r2SCAN ΔSCF on r2SCAN+rVV10 geometries predicts that a Sb atom (in C2H6NSb; bonded to N, and to 2 O of the surface) of the adsorbed product of the step O-H* + O-Sb(NMe2)2* → (O)2Sb(NMe2)* + HNMe2 (earlier: Sb(NMe2)3 binds at O-H and loses NMe2 as HNMe2) on amorphous SiO2 with 4.1 OH per nm² (coverage 0.69 per nm²) (remark: not checked against measurements; one small patch, and a learned potential made the glass; the surface is metastable, as it has a lower form; the product may have lower forms; less sure, as electrons probably drifted into a level that the hole pulls down) has a core-level Sb 3d5/2 binding-energy shift (relative to Sb bonded to 3 N in gaseous Sb(NMe2)3) of 1.27 eV and a final-state (screening) part of the Sb 3d5/2 shift (relative to Sb bonded to 3 N in gaseous Sb(NMe2)3) of -0.28 eV.